Simulation summary

- gas-phase ion-pair formation e⁻ + SrMe → Sr⁺ + CH3⁻ + e⁻: ωB97M-V//ωB97X-D3(BJ) (remark: not checked against measurements) thermochemical onset at 0 K 7.05 eV
- formation of the CH₃CHI⁺/H⁻ ion pair in electron collisions with free C₂H₅I molecules, parent molecule: iodoethane: r2SCAN-D4//ωB97X-D3(BJ) (remark: not checked against measurements) thermochemical onset at 0 K 10.96 eV
- the gas-phase dissociative electron attachment e⁻ + SnS2 → SnS⁻ + S: B2GP-PLYP-D3(BJ)//ωB97X-D3(BJ) (remark: not checked against measurements) thermochemical onset at 0 K 1.41 eV
- the gas-phase dissociative ionization e⁻ + SiHFI → SiHI + F⁺ + 2 e⁻: B2GP-PLYP-D3(BJ)//ωB97X-D3(BJ) (remark: not checked against measurements) thermochemical onset at 0 K 22.44 eV
- gas-phase electron-impact dissociative ionization SnCl(OH) + e⁻ → OH⁺ + SnCl + 2e⁻: CCSD(T)//ωB97X-D3(BJ) (remark: not checked against measurements) thermochemical onset at 0 K 16.97 eV
- dissociative ionization of gaseous InCl₂(AsH₃) to InCl₂⁺ + AsH₃ + 2e⁻ by electron impact: CCSD(T)//ωB97X-D3(BJ) (remark: not checked against measurements) thermochemical onset at 0 K 8.45 eV
- electron-impact fragmentation of LaCl₂(NCO) gas into the positive ion LaCl₂⁺ and the negative ion NCO⁻: B2GP-PLYP-D3(BJ)//ωB97X-D3(BJ) (remark: not checked against measurements) thermochemical onset at 0 K 7.66 eV
- O atom elimination from CoOBr upon gas-phase electron capture to leave the CoBr⁻ anion: ωB97M-V//ωB97X-D3(BJ) (remark: not checked against measurements; unsure, as CCSD(T) disagrees; a ground state's spin is unsure) thermochemical onset at 0 K 2.42 eV
- electron-impact fragmentation of V(SH)₂ gas into the positive ion V(SH)⁺ and the negative ion SH⁻: PBE0-D3(BJ)//ωB97X-D3(BJ) (remark: not checked against measurements) thermochemical onset at 0 K 8.22 eV
- the gas-phase dissociative ionization e⁻ + AlMe(NCO) → Al(NCO) + CH3⁺ + 2 e⁻: CCSD(T)//ωB97X-D3(BJ) (remark: not checked against measurements) thermochemical onset at 0 K 11.28 eV
- the gas-phase ion-pair formation e⁻ + MoO2Cl(OtBu) → MoOCl(OtBu)⁺ + O⁻ + e⁻: B2GP-PLYP-D3(BJ)//ωB97X-D3(BJ) (remark: not checked against measurements) thermochemical onset at 0 K 12.92 eV
- dissociative ionization of gas-phase LaCl₂I by electron impact to give LaCl₂⁺ + I + 2e⁻: B2GP-PLYP-D3(BJ)//ωB97X-D3(BJ) (remark: not checked against measurements; includes a large, rough spin-orbit shift) thermochemical onset at 0 K 9.87 eV